Task: estimate the DFT (LDA) result for tetragonal (P42/nmc) Hf₀.₅Zr₀.₅O₂ co-doped with 12.5 at.% Al and 12.5 at.% Ta (cation basis) (zero stress, one Hf₁₂Zr₁₂Al₄Ta₄O₆₄ special quasirandom structure (SQS)) (remark: not checked against measurements; the tetragonal cell is distorted, and is tetragonal only on average).
Answer: calculated Eg (counting any defect levels) 3.59 eV

Task: estimate the HSE06 on r²SCAN+rVV10 geometries result for monolayer SnSe2 on a polar monolayer of α-In2Se3-type Ga2Se3 (1×1 on 1×1 cells, the polar layer strained to fit, the polar layer's dipole towards SnSe2, which lies on its fourfold side) (remark: not checked against measurements).
Answer: calculated Eg 0.40 eV

Task: estimate the HSE06 on r²SCAN+rVV10 geometries result for monolayer GeS in the SnS structure (strained by +2% along zigzag and clamped along armchair, atoms relaxed from a polar structure) (remark: not checked against measurements).
Answer: calculated Eg 2.48 eV

Task: estimate the DFT (LDA) result for zb-AlN:Sb with Sb on 16.7% of cation sites (zero stress, one Al₄₀Sb₈N₄₈ special quasirandom structure (SQS)) (remark: the same calculation in HSE06 missed its lab check).
Answer: calculated Eg (counting any defect levels) 0.72 eV